Formula; Space group; Method; Shortest Zn–Sb bond length [Å]; Shortest Hf–Zn bond length [Å]
Hf2SbZn; P21/m; r2SCAN; 2.66; 2.67